Simulation summary

When Ag3Cu2NiSn2 [Pm, No. 6] (+4.5% equibiaxial strain in (001)) is calculated with DFT (PBEsol), the density of states within about 0.2 eV of the Fermi level is 0.372 states/eV per atom, the energy relative to the unstrained cell is 28.23 meV/atom and the mean in-plane stress, positive in tension is 6.123 GPa.